Calculated properties

When a gallium–nitrogen divacancy (V_Ga–V_N) in wurtzite GaN (charge +3, spin 3/2, about Cs symmetry, nucleus: Ga with 4 N at 1.93 to 1.94 Å, 1.94 Å from the atom with the most spin, mean of 2 alike, the lower in isotropic coupling's size of 2 such) is calculated with HSE06 (remark: a state with opposed spins is lower; the ground state is unsure; the sign means little, as η is near 1), the quadrupole coupling eQVzz/h of ⁶⁹Ga is -9.24 MHz and the field-gradient asymmetry η is 0.93. When a vacancy on the O sublattice (V_O) in beta-Ga₂O₃ (charge +1, spin 1/2, on the O site with 3 Ga at a mean 1.91 Å, about Cs symmetry, nucleus: Ga with 3 O at 1.84 to 1.87 Å, with the most spin) is calculated with DD-PBE0 on HSE06 geometries (remark: this charge is never the stable one), the quadrupole coupling eQVzz/h of ⁶⁹Ga is 23.7 MHz and the net spin on the atom (in its Voronoi cell) is 0.452 electrons. We ran DD-PBE0 on HSE06 geometries on a Li-on-Zn substitution (Li_Zn) in InGaZnO₄ [No. 10] (Ga and Zn ordered in rows, charge 0, spin 1/2, about C1 symmetry, nucleus: Ga with 4 O at 1.84 to 1.87 Å, 2.66 Å from the atom with the most spin) and found that its quadrupole coupling eQVzz/h of ⁶⁹Ga is 10.9 MHz and its net spin on the atom (in its Voronoi cell) is -0.004 electrons.